Calculations on CoW2B2 (Immm) (grain-boundary-free, perfectly rough surfaces (p = 0), orientationally averaged) with PBEsol + a Boltzmann size-effect model (remark: not checked against measurements; its bulk resistivity comes from a calculation that missed its lab check) yield a 295 K resistivity of a 5 nm-thick film of 28.9 μΩ-cm, a 295 K resistivity of a 10 nm-thick film of 23.3 μΩ-cm, a 295 K resistivity of a 20 nm-thick film of 20.4 μΩ-cm and a 295 K resistivity of a 50 nm-thick film of 18.8 μΩ-cm.

With r2SCAN + a Boltzmann size-effect model, we obtain for CrB-type calcium monosilicide (J ∥ [001] on (100), single crystal, Fuchs-Sondheimer-type diffuse surfaces with p = 0) (remark: not checked against measurements; its bulk resistivity comes from a calculation that missed its lab check) a 295 K resistivity of a 5 nm-thick film of 38.9 μΩ-cm, a 295 K resistivity of a 10 nm-thick film of 31.4 μΩ-cm and a 295 K resistivity of a 20 nm-thick film of 27.4 μΩ-cm.

With r2SCAN + a Boltzmann size-effect model, we obtain for Ga2PtLi (Fm-3m) (grain-boundary-free, perfectly rough surfaces (p = 0), orientationally averaged) (remark: not checked against measurements; its bulk resistivity comes from a calculation that missed its lab check) a 295 K resistivity of a 5 nm-thick film of 21.0 μΩ-cm, a 295 K resistivity of a 10 nm-thick film of 15.9 μΩ-cm, a 295 K resistivity of a 20 nm-thick film of 13.1 μΩ-cm and a 295 K resistivity of a 50 nm-thick film of 11.5 μΩ-cm.

With r2SCAN + a Boltzmann size-effect model, we obtain for Pt2Mo-type VNi2 (Immm) ((111) top surface, current along [1-10], single crystal with fully diffuse surfaces) (remark: not checked against measurements; its bulk resistivity comes from a calculation that missed its lab check) a 295 K resistivity of a 5 nm-thick film of 18.8 μΩ-cm, a 295 K resistivity of a 10 nm-thick film of 15.5 μΩ-cm and a 295 K resistivity of a 20 nm-thick film of 13.8 μΩ-cm.

Calculations on theta-copper dialuminide (I4/mcm) (monocrystalline with (110) top facet, current flow in the plane of that facet and normal to [001], zero surface specularity) with r2SCAN + a Boltzmann size-effect model (remark: not checked against measurements; its bulk resistivity comes from a calculation that missed its lab check) yield a 295 K resistivity of a 5 nm-thick film of 12.6 μΩ-cm, a 295 K resistivity of a 10 nm-thick film of 9.41 μΩ-cm and a 295 K resistivity of a 20 nm-thick film of 7.52 μΩ-cm.

Calculations on Ir3Mo (P63/mmc) (monocrystalline with (0001) top facet, current flow in the plane of that facet and normal to [11-20], zero surface specularity) with r2SCAN + a Boltzmann size-effect model (remark: not checked against measurements; its bulk resistivity comes from a calculation that missed its lab check) yield a 295 K resistivity of a 5 nm-thick film of 20.8 μΩ-cm, a 295 K resistivity of a 10 nm-thick film of 18.0 μΩ-cm and a 295 K resistivity of a 20 nm-thick film of 16.5 μΩ-cm.

Calculations on L12 ScGa3 (Pm-3m) ((111) top surface, current in that plane and perpendicular to [10-1], single crystal with fully diffuse surfaces) with r2SCAN + a Boltzmann size-effect model (remark: not checked against measurements; its bulk resistivity comes from a calculation that missed its lab check) yield a 295 K resistivity of a 5 nm-thick film of 20.1 μΩ-cm, a 295 K resistivity of a 10 nm-thick film of 16.4 μΩ-cm and a 295 K resistivity of a 20 nm-thick film of 14.4 μΩ-cm.

Calculations on D019 YAl3 (P63/mmc) (J ∥ [-12-10] on (10-11), single crystal, Fuchs-Sondheimer-type diffuse surfaces with p = 0) with r2SCAN + a Boltzmann size-effect model (remark: not checked against measurements; its bulk resistivity comes from a calculation that missed its lab check) yield a 295 K resistivity of a 5 nm-thick film of 50.1 μΩ-cm, a 295 K resistivity of a 10 nm-thick film of 36.5 μΩ-cm and a 295 K resistivity of a 20 nm-thick film of 29.4 μΩ-cm.

Calculations on Ni2ZrSi2 (I4/mmm) (J ∥ [010] on (100), single crystal, Fuchs-Sondheimer-type diffuse surfaces with p = 0) with r2SCAN + a Boltzmann size-effect model (remark: not checked against measurements; its bulk resistivity comes from a calculation that missed its lab check) yield a 295 K resistivity of a 5 nm-thick film of 27.1 μΩ-cm, a 295 K resistivity of a 10 nm-thick film of 21.5 μΩ-cm and a 295 K resistivity of a 20 nm-thick film of 18.5 μΩ-cm.

With r2SCAN + a Boltzmann size-effect model, we obtain for 211 MAX phase vanadium aluminium carbide (monocrystalline with (0001) top facet, current flow in the plane of that facet and normal to [11-20], zero surface specularity) (remark: not checked against measurements; its bulk resistivity comes from a calculation that missed its lab check) a 295 K resistivity of a 5 nm-thick film of 17.9 μΩ-cm, a 295 K resistivity of a 10 nm-thick film of 15.8 μΩ-cm and a 295 K resistivity of a 20 nm-thick film of 14.8 μΩ-cm.

With r2SCAN + a Boltzmann size-effect model, we obtain for NaCl-type tin monophosphide (grain-boundary-free, perfectly rough surfaces (p = 0), orientationally averaged) (remark: not checked against measurements; its bulk resistivity comes from a calculation that missed its lab check) a 295 K resistivity of a 5 nm-thick film of 18.7 μΩ-cm, a 295 K resistivity of a 10 nm-thick film of 13.8 μΩ-cm, a 295 K resistivity of a 20 nm-thick film of 11.3 μΩ-cm and a 295 K resistivity of a 50 nm-thick film of 9.90 μΩ-cm.

Calculations on SrCu2Ga (R-3m) (averaged over orientations, single crystal with fully diffuse surfaces) with PBEsol + a Boltzmann size-effect model (remark: not checked against measurements; its bulk resistivity comes from a calculation that missed its lab check) yield a 295 K resistivity of a 5 nm-thick film of 44.7 μΩ-cm, a 295 K resistivity of a 10 nm-thick film of 34.8 μΩ-cm, a 295 K resistivity of a 20 nm-thick film of 29.6 μΩ-cm and a 295 K resistivity of a 50 nm-thick film of 26.5 μΩ-cm.